Calculated properties

Task: estimate the PBEsol result for a silver substitutional on palladium in PdAu2Sn3 (R-3c) (1 of 4 replaced).
Answer: substitution energy E_sub 1.03 eV